Simulation summary

Task: estimate the PBE0-D3(BJ) on a saddle from the learned potential OrbMol-v2 result for the gas-phase ligand exchange Ni(CH2CHCH2)Cp + Ga(CH3)3 → Ni(CH3)Cp + Ga(CH2CHCH2)(CH3)2 (remark: not checked against measurements; DFT didn't confirm this saddle).
Answer: transition-state energy without ZPE or thermal corrections vs. the free reactants (singlet route, step 1 of 2) 36.3 kJ mol⁻¹

Task: estimate the PW6B95-D3(BJ) on a saddle from the learned potential OrbMol-v2 result for the gas-phase protolysis RuH2Cl2 + H2 → RuH3Cl + HCl (remark: not checked against measurements; DFT didn't confirm this saddle).
Answer: E(TS) − E(separated reactants), triplet path 184.0 kJ mol⁻¹

Q: What does ωB97M-V on a saddle from the learned potential OrbMol-v2 give for the gas-phase ligand exchange Pt(CH3)2(cod) + Al(N(CH3)2)3 → Pt(N(CH3)2)(CH3)(cod) + Al(N(CH3)2)2(CH3) (cod: 1,5-cyclooctadiene) (remark: not checked against measurements; DFT didn't confirm this saddle)?
A: The electronic energy change from the separated reactants to the transition structure on the singlet potential energy surface is -7.4 kJ mol⁻¹.

Task: estimate the PW6B95-D3(BJ) on a saddle from the learned potential OrbMol-v2 result for the vapor-phase conversion of CoCl2 into Co(NH2)2Cl2 via N2H4 oxidative addition (remark: not checked against measurements; DFT didn't confirm this saddle).
Answer: transition-state electronic energy relative to the separated reactants (quartet path, step 2 of 2) 87.4 kJ/mol and transition-state electronic energy relative to the separated reactants (sextet path) 374.7 kJ/mol

Q: What does PBE0-D3(BJ) on a saddle from the learned potential OrbMol-v2 give for the gas-phase oxidative addition Ru(CH3)Cp(CO) + CH4 → RuH(CH3)2Cp(CO) (remark: not checked against measurements; DFT didn't confirm this saddle)?
A: The transition-state energy without ZPE or thermal corrections vs. the free reactants (singlet route, step 1 of 2) is -9.8 kJ mol⁻¹.

Q: What does PW6B95-D3(BJ) on a saddle from the learned potential OrbMol-v2 give for the gas-phase abstraction SiH(N(CH3)2)3 + O → Si(N(CH3)2)3 + OH (remark: not checked against measurements; DFT didn't confirm this saddle)?
A: The E(TS) − E(separated reactants), triplet path is -29.4 kJ mol⁻¹.